reaction Co(iPr-dad)2(g) + Al(CH3CH(CH2)CH3)3(g) → CoAl(s) + 8 CH3CCH(g) + 4 HCN(g) + 23/2 H2(g), iPr-dad: 1,4-diisopropyl-1,4-diazabutadiene; r2SCAN+rVV10//rev-vdW-DF2 (remark: this method missed its lab check, putting depositions too far uphill); electronic energy change of the reaction, ΔE 29.12 eV; reaction free energy at 200 °C with each gas at 1 bar 10.35 eV; reaction free energy at 300 °C with each gas at 1 bar 7.16 eV; reaction free energy at 400 °C with each gas at 1 bar 3.94 eV
reaction 39 NiSi(s) + Ni(iPr-amd)2(g) → 20 Ni2Si(s) + Si3N4(s) + 16 SiC(s) + 17 H2(g), iPr-amd: N,N'-diisopropylacetamidinate; RPBE//rev-vdW-DF2 (remark: this method missed its lab check, putting depositions too far uphill); electronic energy change of the reaction, ΔE -1.20 eV; reaction free energy at 200 °C with each gas at 1 bar -13.12 eV; reaction free energy at 300 °C with each gas at 1 bar -14.86 eV; reaction free energy at 400 °C with each gas at 1 bar -16.57 eV
the reaction Ru(C6H6)(chd)(g) + 12 O2(g) → Ru(s) + 12 CO2(g) + 7 H2(g), chd: 1,3-cyclohexadiene; optB88-vdW//rev-vdW-DF2 (remark: this method missed its lab check, putting depositions too far uphill); electronic energy change of the reaction, ΔE -48.51 eV; reaction free energy at 200 °C with each gas at 1 bar -52.64 eV; reaction free energy at 300 °C with each gas at 1 bar -53.31 eV; reaction free energy at 400 °C with each gas at 1 bar -54.01 eV
reaction 2 MoOF4(g) + B2H6(g) → Mo(s) + MoO2F2(g) + 2 BF3(g) + 3 H2(g); optB88-vdW//rev-vdW-DF2 (remark: this method missed its lab check, putting depositions too far uphill); electronic energy change of the reaction, ΔE -4.01 eV; reaction free energy at 200 °C with each gas at 1 bar -6.05 eV; reaction free energy at 300 °C with each gas at 1 bar -6.41 eV; reaction free energy at 400 °C with each gas at 1 bar -6.77 eV
reaction 15/4 [AlH(CH3)2]2(g) + TiI4(g) → Al3Ti(s) + 4 Al(CH3)2I(g) + 1/2 AlH2(CH3)(g) + 13/2 CH4(g); RPBE//rev-vdW-DF2 (remark: this method missed its lab check, putting depositions too far uphill); electronic energy change of the reaction, ΔE -3.54 eV; reaction free energy at 200 °C with each gas at 1 bar -6.99 eV; reaction free energy at 300 °C with each gas at 1 bar -7.76 eV; reaction free energy at 400 °C with each gas at 1 bar -8.50 eV
reaction 3 Mo(CO)6(g) + 2 SiH2I2(g) → Mo3Si(s) + SiI4(g) + 18 CO(g) + 2 H2(g); optB88-vdW//rev-vdW-DF2 (remark: this method missed its lab check, putting depositions too far uphill); electronic energy change of the reaction, ΔE 13.99 eV; reaction free energy at 200 °C with each gas at 1 bar 2.38 eV; reaction free energy at 300 °C with each gas at 1 bar 0.18 eV; reaction free energy at 400 °C with each gas at 1 bar -1.99 eV
the reaction Ru(EtCp)2(g) + SiH3N(CH3)2(g) → RuSi(s) + 2 cyclo[C(CHCH3)CHCHCHCH](g) + CH3NCH2(g) + 3 H2(g); r2SCAN+rVV10//rev-vdW-DF2 (remark: this method missed its lab check, putting depositions too far uphill); electronic energy change of the reaction, ΔE 2.97 eV; reaction free energy at 200 °C with each gas at 1 bar -0.34 eV; reaction free energy at 300 °C with each gas at 1 bar -0.91 eV; reaction free energy at 400 °C with each gas at 1 bar -1.49 eV
reaction 1/2 [RhCl(CO)2]2(g) + 4/3 SiH3CH3(g) → RhSi(s) + 1/3 SiHCl3(g) + 2 CO(g) + 11/6 H2(g) + 4/3 CH3(g); rev-vdW-DF2 (remark: this method missed its lab check, putting depositions too far uphill); electronic energy change of the reaction, ΔE 1.95 eV; reaction free energy at 200 °C with each gas at 1 bar -0.62 eV; reaction free energy at 300 °C with each gas at 1 bar -1.09 eV; reaction free energy at 400 °C with each gas at 1 bar -1.56 eV
reaction NbH3Cp2(g) + 4/3 Si3H8(g) → NbSi2(s) + 2 cyclo[CH(SiH3)CHCHCHCH](g) + 23/6 H2(g); optB88-vdW//rev-vdW-DF2 (remark: this method missed its lab check, putting depositions too far uphill); electronic energy change of the reaction, ΔE -0.72 eV; reaction free energy at 200 °C with each gas at 1 bar -2.74 eV; reaction free energy at 300 °C with each gas at 1 bar -3.13 eV; reaction free energy at 400 °C with each gas at 1 bar -3.52 eV
the reaction Co(tmeda)Cl2(g) + 6 SiHCl3(g) → CoSi(s) + tmeda(g) + 5 SiCl4(g) + 3 H2(g), tmeda: tetramethylethylenediamine; optB88-vdW//rev-vdW-DF2 (remark: this method missed its lab check, putting depositions too far uphill); electronic energy change of the reaction, ΔE -1.57 eV; reaction free energy at 200 °C with each gas at 1 bar -2.36 eV; reaction free energy at 300 °C with each gas at 1 bar -2.48 eV; reaction free energy at 400 °C with each gas at 1 bar -2.60 eV
the reaction Ir(Me-amd)(CO)2(g) + 1/4 O2(g) → Ir(s) + CH3NC(CH3)NCH2(g) + 2 CO(g) + 1/2 H2O(g), Me-amd: N,N'-dimethylacetamidinate; rev-vdW-DF2 (remark: this method missed its lab check, putting depositions too far uphill); electronic energy change of the reaction, ΔE 1.34 eV; reaction free energy at 200 °C with each gas at 1 bar -0.36 eV; reaction free energy at 300 °C with each gas at 1 bar -0.67 eV; reaction free energy at 400 °C with each gas at 1 bar -0.99 eV
reaction Ni(Me-amd)2(g) → Ni(s) + 2 CH3NCCH2(g) + 2 HCN(g) + 3 H2(g), Me-amd: N,N'-dimethylacetamidinate; r2SCAN+rVV10//rev-vdW-DF2 (remark: this method missed its lab check, putting depositions too far uphill); electronic energy change of the reaction, ΔE 6.86 eV; reaction free energy at 200 °C with each gas at 1 bar 1.74 eV; reaction free energy at 300 °C with each gas at 1 bar 0.87 eV; reaction free energy at 400 °C with each gas at 1 bar -0.01 eV
reaction CoCp(CO)2(g) + 2 SiH3CH3(g) → CoSi2(s) + 7/2 C2H2(g) + 2 CO(g) + 5 H2(g); rev-vdW-DF2 (remark: this method missed its lab check, putting depositions too far uphill); electronic energy change of the reaction, ΔE 9.23 eV; reaction free energy at 200 °C with each gas at 1 bar 3.65 eV; reaction free energy at 300 °C with each gas at 1 bar 2.66 eV; reaction free energy at 400 °C with each gas at 1 bar 1.66 eV
the reaction Rh(CH2CHCH2)3(g) + 15/2 HCHO(g) → Rh(s) + 9/2 C2H4(g) + 15/2 CO(g) + 6 H2(g); r2SCAN+rVV10//rev-vdW-DF2 (remark: this method missed its lab check, putting depositions too far uphill); electronic energy change of the reaction, ΔE 3.74 eV; reaction free energy at 200 °C with each gas at 1 bar -3.75 eV; reaction free energy at 300 °C with each gas at 1 bar -5.05 eV; reaction free energy at 400 °C with each gas at 1 bar -6.36 eV
reaction 2 Ni(Me-amd)2(g) + SiH4(g) → Ni2Si(s) + 4 CH3CHNCH3(g) + 4 HCN(g) + 4 H2(g), Me-amd: N,N'-dimethylacetamidinate; r2SCAN+rVV10//rev-vdW-DF2 (remark: this method missed its lab check, putting depositions too far uphill); electronic energy change of the reaction, ΔE 4.79 eV; reaction free energy at 200 °C with each gas at 1 bar -2.39 eV; reaction free energy at 300 °C with each gas at 1 bar -3.68 eV; reaction free energy at 400 °C with each gas at 1 bar -4.96 eV
the reaction Ru(tmm)(CO)3(g) + 6 Al(C2H5)3(g) → RuAl6(s) + CH3C(CH2)CH3(g) + 10 C2H4(g) + 8 C2H6(g) + 3 CO(g), tmm: trimethylenemethane; optB88-vdW//rev-vdW-DF2 (remark: this method missed its lab check, putting depositions too far uphill); electronic energy change of the reaction, ΔE 2.56 eV; reaction free energy at 200 °C with each gas at 1 bar -7.18 eV; reaction free energy at 300 °C with each gas at 1 bar -9.07 eV; reaction free energy at 400 °C with each gas at 1 bar -10.91 eV